DFT results

Within TASK on r2SCAN geometries, bulk GaAs (F-43m) in which 3.7% of the gallium sites are occupied by tin (impurity density 8.1×10²⁰ cm⁻³) (periodically doped with neutral impurities, r2SCAN cell parameters from before doping, excluding SOC) (remark: the same calculation in HSE06 missed its lab check) is found to have a computed change in the band gap on doping (between the host-like band edges) of -0.094 eV.
Within r2SCAN meta-GGA, an O atom (bonded to 3 In; to 4 In without the defect; 3.07 Å from the defect) at an O vacancy holding two H (charge +2; as one H on metal and a hydroxyl; the missing O was bonded to 3 In; nearest metals In at 1.8 Å, In at 2.2 Å, In at 2.3 Å, In at 3.7 Å and In at 3.7 Å) in amorphous In-Ga-O with In:Ga = 3:1 (remark: such values missed their lab check; a learned potential made the glass; the sign means little, as η is near 1) is found to have a quadrupole coupling C_Q of ¹⁷O of 2.82 MHz and a field-gradient asymmetry η of 0.93.
Within GGA-PBEsol, Hf0.5Zr0.5O2 (polar orthorhombic Pca2₁) doped with Sr on 9.38% of the cation sublattice and charge-balanced by vacancies on 4.69% of O sites (fully relaxed, one Zr15Hf14Sr3O61 special quasirandom structure (SQS), single-domain, x_1 along the long axis and x_3 along P, with P referenced to fluorite) (remark: not checked against measurements) is found to have an elastic constant C44 of 69 GPa, an elastic constant C55 of 58 GPa and an elastic constant C66 of 82 GPa.
An In atom (bonded to 4 O and 1 H; to 5 O without the defect; 2.00 Å from the defect) at an O vacancy holding one H (charge -1; as H on metal; the missing O was bonded to 2 In and 2 Zn; nearest metals Zn at 1.9 Å, In at 2.1 Å, In at 2.1 Å, Zn at 2.5 Å and In at 3.2 Å) in a-In–Ga–Zn–O with cation ratio In:Ga:Zn = 5:1:6 was studied in HSE06 on r2SCAN geometries (remark: such values missed their lab check, which had only other elements; a learned potential made the glass; it may ionize in a larger cell; metals trap two of the electrons, and in HSE06 such forms are almost never as stable as charge +1), where its quadrupole coupling C_Q of ¹¹⁵In equals -265 MHz.
Substitutional Ge on the Si site (Ge_Si) in MnP-type nickel monosilicide was studied in GGA-PBEsol (remark: not checked against measurements), where its relaxation volume equals 2.6 Å³, its slope of the formation energy with tensile biaxial strain in the (001) plane equals -31 meV/% and its slope of the formation energy with tensile strain under uniaxial stress along [100] equals -11 meV/%.
Within transition-state theory on optB88-vdW//r2SCAN+rVV10, the reaction Ru(tmm)(CO)3 → C7H5O3Ru* + H* (by C-H scission; Ru(tmm)(CO)3 = tricarbonyl(trimethylenemethane)ruthenium) on clean Mo(110) (1.12 nm² periodic slab, gas held at 10 Pa) (remark: r2SCAN+rVV10 missed its lab check on sticking probabilities; assumes that the H is carried off; the adsorbed molecule has a nearly broken bond; with estimated vibrations) is found to have a log10 of the net rate per site in s⁻¹, ignoring competing reactions (150 °C) of 4.2, a log10 of the net rate per site in s⁻¹, ignoring competing reactions (250 °C) of 4.2, a log10 of the net rate per site in s⁻¹, ignoring competing reactions (350 °C) of 4.1 and a log10 of the net rate per site in s⁻¹, ignoring competing reactions (450 °C) of 4.1.
An O atom (bonded to 3 In and 1 Zn; 3.77 Å from the defect) at interstitial H (charge -1; as a hydroxyl; nearest metals In at 2.3 Å, Zn at 2.4 Å, In at 2.5 Å, Zn at 2.5 Å and In at 2.7 Å) in a-In–Ga–Zn–O with cation ratio In:Ga:Zn = 4:1:1 was studied in r2SCAN meta-GGA (remark: such values missed their lab check; a learned potential made the glass; it may ionize in a larger cell; metals trap two of the electrons, and in HSE06 such forms are almost never as stable as charge +1), where its quadrupole coupling C_Q of ¹⁷O equals 1.59 MHz and its field-gradient asymmetry η equals 0.85.
bare tetragonal W2N(001), of the β-Mo2N type was studied in r2SCAN+rVV10 (remark: the slab's magnetism may be an artefact; the surface is metastable, as it has a lower form), where its work function equals 3.9 eV.
Within r2SCAN+rVV10, Cu on W(110)-supported pseudomorphic bilayer Ag (one adatom) (remark: not checked against measurements; a lower site may have been missed; a lower route may have been missed; the added element's arrangement is assumed) is found to have a hopping diffusion barrier in the easiest direction of 0.340 eV and a barrier for exchange with a surface atom of 0.778 eV.
A C interstitial (C_i) in zincblende Si0.5Ge0.5 (an ordered alloy, charge +1, spin 1/2, about C2v symmetry, nucleus: Ge with 1 C at 1.88 Å and 2 Si at 2.33 Å, 1.88 Å from the atom with the most spin) was studied in HSE06 hybrid DFT (remark: sensitive to the k-mesh; rough, as it's sensitive to the k-mesh; the isotropic part lacks core polarization), where its isotropic ⁷³Ge hyperfine coupling a equals 14.1 MHz and its axial ⁷³Ge hyperfine coupling b (A∥ = a + 2b) equals 0.38 MHz.
Within LAK on r2SCAN geometries, an O atom (bonded to 1 Ga and 3 Zn; 2.85 Å from the defect) (the higher in coupling of 2 such) at an O vacancy holding two H (charge +2; as one H on metal and a hydroxyl; the missing O was bonded to 2 Ga and 1 Zn; nearest metals Ga at 1.8 Å, Ga at 1.9 Å, Zn at 2.3 Å, Zn at 2.7 Å and Zn at 3.6 Å) in amorphous Ga-Zn-O with Ga:Zn = 1:2 (remark: such values missed their lab check; a learned potential made the glass) is found to have a quadrupole coupling C_Q of ¹⁷O of 3.51 MHz.
Within a collision-limit estimate on ωB97M(2)//PBE0-D3(BJ), the gas-phase reaction [Ca(OtBu)2]2 → 2 Ca(OtBu)2 (remark: not checked against measurements) is found to have a log10 of an upper bound on the high-pressure rate constant in s⁻¹ (200 °C) of -6.7, a log10 of an upper bound on the high-pressure rate constant in s⁻¹ (300 °C) of -1.7 and a log10 of an upper bound on the high-pressure rate constant in s⁻¹ (400 °C) of 1.9.
the ligand-exchange pathway from Si(CH3)4 + AlCl3 to SiCl(CH3)3 + Al(CH3)Cl2 in the gas phase was studied in PW6B95-D3(BJ)//ωB97X-D3(BJ) (remark: not checked against measurements), where its activation enthalpy at 298 K (from separated reactants, singlet path) equals 92.9 kJ/mol.
Within CCSD(T)//ωB97X-D3(BJ), the gas-phase electron-impact dissociative ionization e + BF(NH3) → B(NH3)⁺ + F + 2e (remark: not checked against measurements) is found to have a thermochemical threshold energy at 0 K of 13.10 eV.
the gas-phase dissociation In(allyl)Me2 → In(allyl)Me + CH3 was studied in CCSD(T)//ωB97X-D3(BJ) (remark: not checked against measurements), where its bond dissociation energy at 0 K equals 2.66 eV.
Within scalar-relativistic PBE0, the scandium–selenium neutral-atom pair in isolation (lowest state found, E(AB) − E(A) − E(B)) (remark: not checked against measurements) is found to have an interaction energy (0.6 Å apart) of 702.7 eV, an interaction energy (0.7 Å apart) of 429.8 eV, an interaction energy (0.8 Å apart) of 276.0 eV, an interaction energy (0.9 Å apart) of 179.6 eV, an interaction energy (1 Å apart) of 115.9 eV and an interaction energy (1.1 Å apart) of 74.83 eV.
The reaction [C6H5N]H* + MoO2Cl2 → [C6H5N]MoO2Cl* + HCl at a full inhibitor layer of aniline (bound by aniline + OH* → C6H6N* + H2O; 3.4 per nm²) on a-SiO2 with an OH site density of 4.1 sites/nm² (1.45 nm² periodic slab, gas held at 10 Pa) was studied in transition-state theory on ωB97M-V//r2SCAN+rVV10 (remark: not checked against measurements; one patch of a glass that a learned potential made; the slab has a lower form; with estimated vibrations), where its log10 of the rate constant of the reaction from the adsorbed state in s⁻¹ (400 °C) equals -0.6.
the aqueous oxidation of the Si-Si bond of SiH2(OH)-SiH2BH3⁻ (a cluster model of boron-doped silicon) by HO2⁻ (3 extra explicit H2O, [etchant] = 1 M, multistep oxidation pathway) was studied in ωB97M-V/SMD//B3LYP-D4 (remark: this method missed its lab check; the change with temperature is unreliable; continuum solvation is poor at so high a charge), where its Gibbs energy barrier at 80 °C (largest rise from the reactants or any minimum reached first) equals 64.7 kJ/mol and its log10 of the Eyring rate per bond in s⁻¹ (80 °C, 1 mol/L of etchant) equals 3.3.
Within PBEsol ΔSCF on r2SCAN+rVV10 geometries, a Cl atom (bonded to Al) of gaseous chlorodimethylaluminium (AlMe2Cl) (isolated molecule) (remark: its lab check passed, but lacked some of these elements) is found to have a core-level Cl 2p3/2 binding energy (from the vacuum level, calibrated to one measured line) of 205.37 eV and a core-level Cl 2p3/2 binding-energy shift (relative to Cl bonded to H in gaseous HCl) of -2.02 eV.
Within harmonic transition-state theory on RPBE//rev-vdW-DF2, the elementary step cyclo[CCCH2CH2CHCHCHCH2]* + O* -> cyclo[CCCH2CH2CCHCHCH2]* + OH* on the Rh(211) surface is found to have a log10 of the forward rate constant in s⁻¹ (200 °C, per site at unit coverages) of -7.7, a log10 of the forward rate constant in s⁻¹ (300 °C, per site at unit coverages) of -4.2, a log10 of the forward rate constant in s⁻¹ (400 °C, per site at unit coverages) of -1.7 and a log10 of the backward rate constant in s⁻¹ (300 °C, per site at unit coverages) of -0.4.
An O atom (bonded to Ru) of intact adsorbed RuO4 on clean Ir(111) (coverage = 0.98/nm2) was studied in RPBE ΔSCF on r2SCAN+rVV10 geometries (remark: its lab check passed, but had no case like this; at best metastable, as a reacted form is lower), where its core-level O 1s binding energy (from the Fermi level, calibrated to one measured line) equals 529.22 eV.
Within transition-state theory on rev-vdW-DF2//r2SCAN+rVV10, tricarbonyl(trimethylenemethane)ruthenium adsorbed on a full inhibitor layer of acetylacetone (enol) (bound by Hacac + OH* → C5H7O2* + H2O; 2.8 per nm²) on wurtzite-type CoO(0001) surface with a bridging OH coverage of 5.7 nm⁻² (model of the native oxide of Co) (1.40 nm² periodic slab, gas held at 10 Pa) (remark: not checked against measurements; this method nearly closes the oxide's gap; with estimated vibrations) is found to have a log10 of the equilibrium fractional coverage by the intact molecule, ignoring reactions (250 °C) of -9.5.
CNH(ads) → NH(ads) + C(ads) on mixed-terminated (Al/Ni) NiAl(110) was studied in rev-vdW-DF2 (remark: not checked against measurements), where its reaction energy (each species adsorbed separately) equals -0.33 eV.
A neutral Ta vacancy in Ta2C (P-3m1) (removed Ta referred to the pure element) was studied in PBEsol on rescaled r2SCAN geometries (remark: not checked against measurements), where its defect formation energy equals 5.7 eV.
Within RPBE//r2SCAN+rVV10, the reaction Al* + 3 F* + 3 HNMe2(g) → Al vacancy + Al(NMe2)3(g) + 3 HF(g) at a top Al atom (originally bonded to 3 O and 3 F) on fluorinated α-Al2O3(0001) with 15.3 F/nm² (surface area of 1.37 nm² per cell) (remark: r2SCAN+rVV10 missed its lab check on which materials etch; the last uptake includes an O atom's return to its site) is found to have an overall reaction energy per atom removed of 5.84 eV.
Within LAK on r2SCAN geometries, an H atom (of a hydroxyl; nearest O at 0.974 and 2.41 Å; its O has In at 2.29 Å (which has 6 O), In at 2.34 Å (6 O), In at 2.43 Å (6 O)) at interstitial H (charge +1; as a hydroxyl; nearest metals In at 2.6 Å, In at 2.7 Å, In at 2.7 Å, Ga at 2.9 Å and In at 3.0 Å) in a-In–Ga–Zn–O with cation ratio In:Ga:Zn = 10:1:1 (remark: such values missed their lab check, which had only other elements; a learned potential made the glass) is found to have a quadrupole coupling C_Q of ²H of 0.275 MHz and a field-gradient asymmetry η of 0.05.
Within r2SCAN ΔSCF on r2SCAN+rVV10 geometries, a C atom (in C7H10Ru; bonded to H, 2 C and Ru; one of 4 alike) of the adsorbed product of the step Si-H* + Ru(EtCp)(dmpd) → Si-Ru(EtCp)* + Hdmpd (dmpd = 2,4-dimethylpentadienyl) on H–Si(100)(2×1) with one Si–H bond per dimer atom (coverage = 0.85/nm2) (remark: not checked against measurements; the product may have lower forms) is found to have a core-level C 1s binding-energy shift (relative to C bonded to H, 2 C and Ru in gaseous Ru(EtCp)(dmpd), 1.42, 1.43 and 2.20 Å from its heavy neighbours) of -0.10 eV, an initial-state part of the C 1s shift (relative to C bonded to H, 2 C and Ru in gaseous Ru(EtCp)(dmpd), 1.42, 1.43 and 2.20 Å from its heavy neighbours) of 1.32 eV and a final-state (screening) part of the C 1s shift (relative to C bonded to H, 2 C and Ru in gaseous Ru(EtCp)(dmpd), 1.42, 1.43 and 2.20 Å from its heavy neighbours) of -1.42 eV.
Within r2SCAN-D4/SMD//B3LYP-D4, the aqueous cleavage of the B-N bond of B(NH2)(OH)-NHB(NH2)2 (a cluster model of boron nitride) by acid hydrolysis with H3O⁺ (plus 3 explicit H2O, etchant conc. 1 M, proceeding associatively on a path other than the lowest found) (remark: this method missed its lab check) is found to have a Gibbs energy barrier at 25 °C (largest rise from the reactants or any minimum reached first) of 38.5 kJ/mol.
Within optB88-vdW//rev-vdW-DF2, CH3N(CH3)CH2C(CH3)O adsorbed on the Ni (111) facet (remark: the same calculation in rev-vdW-DF2 missed its lab check) is found to have an adsorption energy (negative if bound) of -1.68 eV and a formation energy (against CH4(g), H2O(g), NH3(g) and H2(g)) of 3.66 eV.
Within PBEsol ΔSCF on r2SCAN+rVV10 geometries, a C atom (in C2H5; bonded to 3 H and C, and to Co of the surface) of reacted EtI (split into C2H5 (on Co) and I (on Co)) on clean Co(0001) (coverage = 1.19/nm2) (remark: not checked against measurements; other products may be lower) is found to have a core-level C 1s binding-energy shift (relative to C bonded to 3 H and C in gaseous EtI, after adding the adsorbate-free surface's work function) of -1.32 eV.
Within r2SCAN + transition-state theory with a kT/h prefactor, oxygen vacancy near the a-HfO2/a-SiO2 interface (1.2 Å into the amorphous HfO2 from interface 1, total charge +1, reaction: H in the O vacancy → the vacancy + H on a nearby anion) (remark: one path at one site in one model; not checked against measurements) is found to have a log10 of the zero-point-corrected forward rate per second (at 125 °C) of -26.1 and a log10 of the zero-point-corrected forward rate per second (at 400 °C) of -9.9.
Within HSE06 on r2SCAN+rVV10 geometries, a free-standing (100) film of 6 cation layers cut from polar orthorhombic (Pca21) ZrO2 (polar axis c, at -1.5% biaxial strain, bare) (remark: not checked against measurements; the k-mesh can miss a band edge) is found to have an ionisation energy (mean of both faces) of 8.45 eV, an electron affinity (mean of both faces) of 3.22 eV and a computed band gap (counting any surface states) of 5.2 eV.